rev-vdW-DF2 predicts that hydrogenation of the surface acac ligand to Hacac* by H₂O*, leaving OH*, on Cu(111) (Hacac: acetylacetone (enol), acac: acetylacetonate) (remark: not checked against measurements) has a reaction energy relative to isolated adsorbed species, without coadsorbate interactions of -0.08 eV.
ωB97X-D3(BJ) gives the gas-phase protolysis Sc(OH)2Cl + H2O → Sc(OH)3 + HCl a H-Cl distance (new bond, second product) of 1.28 Å and a Mayer bond order of the second product's new hydrogen–chlorine bond of 0.99.